Computed values

| Crystal | Symmetry | Case | Method | Remark | Result |
|---|---|---|---|---|---|
| CsNaH2I4 | I422 | - | SOGGA11-X | - | calculated band gap 5.44 eV |
| HfSn2S4Se2 | Cm | -2.4% biaxial strain in the (001) plane | rVV10 | without LO-TO splitting | highest zone-center phonon 320 cm⁻¹ |
| Zr2NbC3 | I4/mmm | - | LDA | - | volume 11.8 Å³ per atom |
| HfTeH2 | R-3m | - | PET-OMAD-S+D3(BJ) (machine-learned potential) | - | lowest optical phonon at the zone centre (negative if imaginary) 42.27 cm⁻¹ |